{"compound": "BaAl2Se4(310) surface", "space_group": "P4/nbm", "system": "outermost layer 0.5 Se (out of 2 Se), subsurface half a layer of Ba, 0.5 Se (out of 2 Se), half a layer of Al, 1.5 Se (out of 2 Se), half a layer of Ba, 1.5 Se (out of 2 Se) and 2 Al, from the bulk band edges", "method": "HSE", "CBM depth below vacuum [eV]": 1.69}